Simulation summary

r2SCAN + T-matrix and Boltzmann transport gives the Mo_{Ga} defect in monoclinic gallium oxide (tetrahedral Ga site, charge +1, 2 unpaired electrons, no free-carrier scattering, 1e20 defects/cm³, averaged over directions) (remark: this method missed its lab check on dopants that give free carriers; the defect's scattering is probably a little low; leaves out scattering by the defect's spin or reorientation) a lattice thermal conductivity at 300 K with defect scattering from force-constant changes only of 13.4 W/(m K).
HSE06 (partly with r2SCAN force constants) + T-matrix and Boltzmann transport gives the Al_{Zn} defect in zinc-blende ZnSe (charge +1, no free-carrier scattering) (remark: the same calculation in r2SCAN missed its lab check on dopants that give free carriers; the defect's scattering is probably a little low) a k_L (300 K, defect conc. 1e17 cm⁻³) of 17.5 W/(m K), a lattice thermal conductivity κ_L (300 K, 1e18 defects/cm³) of 17.5 W/(m K), a lattice heat conductivity for 1 × 10¹⁹ defects per cubic centimeter at 300 K of 17.2 W/(m K), a lattice thermal conductivity at 300 K for a defect concentration of 1 × 10²⁰ cm⁻³ of 15.2 W/(m K) and a phonon thermal conductivity at 300 K and a defect density of 1 × 10²¹ cm⁻³ of 9.97 W/(m K).
r2SCAN + T-matrix and Boltzmann transport gives the Ta_{C} defect in 4H-silicon carbide (4H polytype, quasi-cubic (k) C site, charge +2, 1 unpaired electron, Ta relaxed off the site, no free-carrier scattering, averaged over directions) (remark: this method missed its lab check on dopants that give free carriers; the defect's scattering is probably a little low; leaves out scattering by the defect's spin or reorientation) a k_L (300 K, defect conc. 1e17 cm⁻³) of 423 W/(m K), a lattice thermal conductivity κ_L (300 K, 1e18 defects/cm³) of 382 W/(m K), a lattice heat conductivity for 1 × 10¹⁹ defects per cubic centimeter at 300 K of 248 W/(m K) and a lattice thermal conductivity at 300 K for a defect concentration of 1 × 10²⁰ cm⁻³ of 93.8 W/(m K).
PBEsol (partly with r2SCAN force constants) + T-matrix and Boltzmann transport gives the Zr_{In} defect in w-indium nitride (charge +1, no free-carrier scattering, 1e20 defects/cm³, averaged over directions) (remark: the same calculation in r2SCAN missed its lab check on dopants that give free carriers; the defect's scattering is probably a little low; the host's gap nearly or wholly closes in this functional) a lattice thermal conductivity κ_L at 300 K for a boundary mean free path of 20 nm of 10.6 W/(m K), a lattice thermal conductivity κ_L at 300 K for a boundary mean free path of 100 nm of 26.0 W/(m K) and a lattice thermal conductivity κ_L at 300 K for a boundary mean free path of 1000 nm of 52.7 W/(m K).
r2SCAN + T-matrix and Boltzmann transport predicts that the Cl_{Si} defect in diamond cubic silicon in Fd-3m, cubic (charge +2, 1 unpaired electron, no free-carrier scattering) (remark: this method missed its lab check on dopants that give free carriers; leaves out scattering by the defect's spin or reorientation; rough, as an atom is too loosely held to be harmonic; its structure depends on the supercell's size) has a k_L (300 K, defect conc. 1e17 cm⁻³) of 162 W/(m K), a lattice thermal conductivity κ_L (300 K, 1e18 defects/cm³) of 152 W/(m K), a lattice heat conductivity for 1 × 10¹⁹ defects per cubic centimeter at 300 K of 111 W/(m K) and a lattice thermal conductivity at 300 K for a defect concentration of 1 × 10²⁰ cm⁻³ of 44.8 W/(m K).
PBEsol (partly with r2SCAN force constants) + T-matrix and Boltzmann transport predicts that the Se_{C} defect in C (carbon) in Fd-3m, cubic (charge +1, 1 unpaired electron, no free-carrier scattering) (remark: the same calculation in r2SCAN missed its lab check on dopants that give free carriers; leaves out scattering by the defect's spin or reorientation; from a small supercell, whose images affect the defect strongly) has a k_L (300 K, defect conc. 1e17 cm⁻³) of 2270 W/(m K), a lattice thermal conductivity κ_L (300 K, 1e18 defects/cm³) of 2030 W/(m K), a lattice heat conductivity for 1 × 10¹⁹ defects per cubic centimeter at 300 K of 1180 W/(m K) and a lattice thermal conductivity at 300 K for a defect concentration of 1 × 10²⁰ cm⁻³ of 333 W/(m K).
PBEsol (partly with r2SCAN force constants) + T-matrix and Boltzmann transport predicts that the Ti_{i} defect in 2H-aluminum nitride (charge +2, 2 unpaired electrons, no free-carrier scattering, averaged over directions) (remark: the same calculation in r2SCAN missed its lab check on dopants that give free carriers; the defect's scattering is probably a little low; leaves out scattering by the defect's spin or reorientation) has a k_L (300 K, defect conc. 1e17 cm⁻³) of 312 W/(m K), a lattice thermal conductivity κ_L (300 K, 1e18 defects/cm³) of 305 W/(m K), a lattice heat conductivity for 1 × 10¹⁹ defects per cubic centimeter at 300 K of 258 W/(m K), a lattice thermal conductivity at 300 K for a defect concentration of 1 × 10²⁰ cm⁻³ of 133 W/(m K) and a phonon thermal conductivity at 300 K and a defect density of 1 × 10²¹ cm⁻³ of 45.8 W/(m K).
r2SCAN + T-matrix and Boltzmann transport predicts that the Cr_{i} defect in zinc-blende gallium arsenide in F-43m, cubic (charge +1, 5 unpaired electrons, no free-carrier scattering, 1e20 defects/cm³) (remark: this method missed its lab check on dopants that give free carriers; the defect's scattering is probably a little low; leaves out scattering by the defect's spin or reorientation) has a lattice thermal conductivity κ_L at 300 K for a boundary mean free path of 20 nm of 5.48 W/(m K), a lattice thermal conductivity κ_L at 300 K for a boundary mean free path of 100 nm of 10.4 W/(m K) and a lattice thermal conductivity κ_L at 300 K for a boundary mean free path of 1000 nm of 17.5 W/(m K).
r2SCAN + T-matrix and Boltzmann transport predicts that the Mg_{i} defect in zinc-blende indium arsenide (charge +2, no free-carrier scattering, 1e20 defects/cm³) (remark: this method missed its lab check on dopants that give free carriers; the defect's scattering is probably a little low; the host's gap nearly or wholly closes in this functional) has a lattice thermal conductivity κ_L at 300 K for a boundary mean free path of 20 nm of 2.58 W/(m K), a lattice thermal conductivity κ_L at 300 K for a boundary mean free path of 100 nm of 5.27 W/(m K) and a lattice thermal conductivity κ_L at 300 K for a boundary mean free path of 1000 nm of 10.7 W/(m K).
HSE06 (partly with r2SCAN force constants) + T-matrix and Boltzmann transport predicts that the Cr_{In} defect in bixbyite indium oxide in Ia-3, cubic (C2-symmetric In site, neutral, 3 unpaired electrons) (remark: the same calculation in r2SCAN missed its lab check; leaves out scattering by the defect's spin or reorientation) has a k_L (300 K, defect conc. 1e17 cm⁻³) of 12.8 W/(m K), a lattice thermal conductivity κ_L (300 K, 1e18 defects/cm³) of 12.8 W/(m K), a lattice heat conductivity for 1 × 10¹⁹ defects per cubic centimeter at 300 K of 12.7 W/(m K), a lattice thermal conductivity at 300 K for a defect concentration of 1 × 10²⁰ cm⁻³ of 12.3 W/(m K) and a phonon thermal conductivity at 300 K and a defect density of 1 × 10²¹ cm⁻³ of 9.92 W/(m K).
r2SCAN + T-matrix and Boltzmann transport predicts that Er on Ge's site in zinc-blende GeSi in F-43m (ordered model, charge +1, Er relaxed off the site, no free-carrier scattering) (remark: this method missed its lab check on dopants that give free carriers; the real, disordered material conducts heat much less well; sensitive to a small gap between the defect's levels) has a k_L (300 K, defect conc. 1e17 cm⁻³) of 125 W/(m K), a lattice thermal conductivity κ_L (300 K, 1e18 defects/cm³) of 112 W/(m K), a lattice heat conductivity for 1 × 10¹⁹ defects per cubic centimeter at 300 K of 71.1 W/(m K) and a lattice thermal conductivity at 300 K for a defect concentration of 1 × 10²⁰ cm⁻³ of 27.8 W/(m K).
PBEsol (partly with r2SCAN force constants) + T-matrix and Boltzmann transport gives the Cr_{Al} defect in zinc-blende aluminum phosphide in F-43m, cubic (charge +1, 2 unpaired electrons, no free-carrier scattering, 1e20 defects/cm³) (remark: the same calculation in r2SCAN missed its lab check on dopants that give free carriers; the defect's scattering is probably a little low; leaves out scattering by the defect's spin or reorientation) a lattice thermal conductivity at 300 K with defect scattering from force-constant changes only of 64.8 W/(m K).